Calculated properties

HSE06 predicts that S on P's site next to interstitial H in zinc-blende GaP (F-43m) has an association energy (positive means attraction) for Fermi energy at the valence band edge of -0.46 eV, an association energy (positive means attraction) for Fermi energy at mid-gap of 0.54 eV, an association energy (positive means attraction) for Fermi energy at the conduction band edge of 0.88 eV and an association energy (positive means attraction) for neutral defects of 2.16 eV. PBE0 predicts that the (Sr(Hf)–Sn(Hf)) defect complex in m-HfO2 (remark: the host may rearrange around Sn_Hf–Sr_Hf(0); the host may rearrange around Sr_Hf(0)) has an association energy (positive means attraction) for Sn(Hf)^0 + Sr(Hf)^0 → (Sn(Hf)–Sr(Hf))^0 of 0.43 eV. PBE0 predicts that the (Si(La)–N(O)) defect complex in hexagonal La2O3 (P-3m1) (remark: the host may rearrange around N_O(+1)) has an association energy (positive means attraction) for N(O)^+ + Si(La)^+ → (N(O)–Si(La))^2+ of 0.70 eV. HSE06 gives F on O's site next to Ga on Zr's site in monoclinic ZrO2 (P21/c) an association energy (positive means attraction) for Fermi energy at mid-gap of 0.56 eV, an association energy (positive means attraction) for Fermi energy at the conduction band edge of 0.95 eV and an association energy (positive means attraction) for neutral defects of 4.84 eV. HSE06 gives the (Zn(Ga)–Li(Ga)) defect complex in β-Ga2O3 (remark: the host may rearrange around Li_Ga–Zn_Ga(+1)) an association energy (positive means attraction) for Fermi level at the host's own trapped hole's level of 0.64 eV. HSE06 predicts that the (N(O)–Hf(Al)) defect complex in θ-Al2O3 (C2/m) has an association energy (positive means attraction) for Fermi energy at mid-gap of 0.96 eV, an association energy (positive means attraction) for Fermi energy at the conduction band edge of -0.02 eV and an association energy (positive means attraction) for neutral defects of 3.96 eV. r²SCAN predicts that Ti on Si's site next to interstitial H in beta-Si3N4 (P63/m) (remark: some electrons of Ti_Si–H_i(-3) may be the host's own) has an association energy (positive means attraction) for Ti(Si)^2- + H(i)^- → (Ti(Si)–H(i))^3- of -0.04 eV. HSE06 gives O on S's site next to Se on S's site in 2H-MoS2 (P63/mmc) an association energy (positive means attraction) for O(S)^0 + Se(S)^0 → (O(S)–Se(S))^0 of 0.02 eV. r²SCAN predicts that the (Y(Al)–S(N)) defect complex in wurtzite AlN (P63mc) has an association energy (positive means attraction) for S(N)^+ + Y(Al)^0 → (S(N)–Y(Al))^+ of -0.33 eV and an association energy (positive means attraction) for S(N)^0 + Y(Al)^0 → (S(N)–Y(Al))^0 of -0.15 eV. r²SCAN gives the (Mg(Ga)–Al(Ga)) defect complex in alpha-GaN an association energy (positive means attraction) for Al(Ga)^0 + Mg(Ga)^- → (Al(Ga)–Mg(Ga))^- of 0.03 eV. HSE06 gives the (La(Hf)–La(Hf)) defect complex in monoclinic ordered Hf0.5Zr0.5O2 (Pc) (alloy in an ordered configuration) (remark: La_Hf–La_Hf(-2) can rearrange into a lower defect; La_Hf–La_Hf can rearrange into a lower defect) an association energy (positive means attraction) for Fermi energy at mid-gap of -0.26 eV and an association energy (positive means attraction) for Fermi energy at the conduction band edge of -0.26 eV. r²SCAN predicts that F on O's site next to a vacancy of O in Si2N2O (Cmc21) has an association energy (positive means attraction) for F(O)^+ + Vac(O)^2+ → (F(O)–Vac(O))^3+ of -0.89 eV, an association energy (positive means attraction) for F(O)^+ + Vac(O)^0 → (F(O)–Vac(O))^+ of 0.02 eV, an association energy (positive means attraction) for F(O)^- + Vac(O)^0 → (F(O)–Vac(O))^- of 0.10 eV and an association energy (positive means attraction) for F(O)^- + Vac(O)^- → (F(O)–Vac(O))^2- of -0.14 eV. HSE06 predicts that the (Hf(In)–C(O)) defect complex in bixbyite In2O3 (remark: C_O–Hf_In(+2) has rearranged away from the named sites) has an association energy (positive means attraction) for C(O)^2+ + Hf(In)^+ + e⁻ → (C(O)–Hf(In))^2+ of -0.49 eV. HSE06 predicts that Be on Al's site next to a vacancy of Al in zinc-blende AlAs (F-43m) (remark: the host may rearrange around Be_Al–v_Al(0); Be_Al–v_Al can rearrange into a lower defect; v_Al can rearrange into a lower defect) has an association energy (positive means attraction) for neutral defects of 1.16 eV. HSE06 gives the (Si(C)–P(C)) defect complex in diamond (C) (remark: the host may rearrange around P_C–Si_C(-3)) an association energy (positive means attraction) for P(C)^0 + Si(C)^0 + 3 e⁻ → (P(C)–Si(C))^3- of -0.61 eV. r²SCAN predicts that the (N(C)–Al(Si)) defect complex in 4H-CSi (P63mc) has an association energy (positive means attraction) for Al(Si)^- + N(C)^+ → (Al(Si)–N(C))^0 of 1.05 eV. HSE06 gives the (Li(i)–S(O)) defect complex in low quartz (O2Si) (remark: S_O–Li_i(+1) is lower with its parts further apart) an association energy (positive means attraction) for S(O)^0 + Li(i)^+ → (S(O)–Li(i))^+ of -0.51 eV. r²SCAN predicts that the (Ga(Ge)–C(Ge)) defect complex in diamond-cubic Ge has an association energy (positive means attraction) for C(Ge)^0 + Ga(Ge)^- → (C(Ge)–Ga(Ge))^- of 0.31 eV. r²SCAN predicts that the (Vac(Sc)–N(O)) defect complex in bixbyite O3Sc2 has an association energy (positive means attraction) for N(O)^4+ + Vac(Sc)^0 → (N(O)–Vac(Sc))^4+ of 4.91 eV, an association energy (positive means attraction) for N(O)^2+ + Vac(Sc)^0 → (N(O)–Vac(Sc))^2+ of 5.36 eV, an association energy (positive means attraction) for N(O)^+ + Vac(Sc)^0 → (N(O)–Vac(Sc))^+ of 4.97 eV, an association energy (positive means attraction) for N(O)^0 + Vac(Sc)^0 → (N(O)–Vac(Sc))^0 of 4.32 eV, an association energy (positive means attraction) for N(O)^0 + Vac(Sc)^3- → (N(O)–Vac(Sc))^3- of 0.16 eV and an association energy (positive means attraction) for N(O)^- + Vac(Sc)^3- → (N(O)–Vac(Sc))^4- of -1.38 eV. r²SCAN predicts that the (Vac(O)–P(Si)) defect complex in tetragonal O4SiZr (I41/amd) has an association energy (positive means attraction) for P(Si)^+ + Vac(O)^2+ → (P(Si)–Vac(O))^3+ of -0.85 eV, an association energy (positive means attraction) for P(Si)^+ + Vac(O)^0 → (P(Si)–Vac(O))^+ of 1.07 eV, an association energy (positive means attraction) for P(Si)^+ + Vac(O)^- → (P(Si)–Vac(O))^0 of 1.57 eV, an association energy (positive means attraction) for P(Si)^- + Vac(O)^0 → (P(Si)–Vac(O))^- of 1.31 eV and an association energy (positive means attraction) for P(Si)^- + Vac(O)^2- → (P(Si)–Vac(O))^3- of 1.90 eV. HSE06 gives Li on Zn's site next to Si on Zn's site in wurtzite ZnO (P63mc) (remark: Li_Zn probably holds its hole too weakly here) an association energy (positive means attraction) for Li(Zn)^- + Si(Zn)^2+ → (Li(Zn)–Si(Zn))^+ of 1.10 eV. HSE06 gives the (Vac(In)–Si(Ga)) defect complex in monoclinic GaInO4Zn (P2/m) (alloy in an ordered configuration) (remark: Si_Ga–v_In(0) can rearrange into a lower defect; Si_Ga–v_In can rearrange into a lower defect; the host may rearrange around v_In(0)) an association energy (positive means attraction) for neutral defects of 1.98 eV. HSE06 predicts that the (Fe(i)–In(Si)) defect complex in Si-I has an association energy (positive means attraction) for Fermi energy at the valence band edge of 0.66 eV, an association energy (positive means attraction) for Fermi energy at mid-gap of 0.63 eV, an association energy (positive means attraction) for Fermi energy at the conduction band edge of 0.22 eV and an association energy (positive means attraction) for neutral defects of 1.23 eV. PBE0 predicts that the (Vac(B)–N(B)) defect complex in h-BN (remark: v_B can rearrange into a lower defect) has an association energy (positive means attraction) for N(B)^+ + Vac(B)^0 → (N(B)–Vac(B))^+ of 2.93 eV, an association energy (positive means attraction) for N(B)^+ + Vac(B)^- → (N(B)–Vac(B))^0 of 2.68 eV, an association energy (positive means attraction) for N(B)^0 + Vac(B)^- → (N(B)–Vac(B))^- of 1.33 eV and an association energy (positive means attraction) for N(B)^0 + Vac(B)^2- → (N(B)–Vac(B))^2- of 1.29 eV.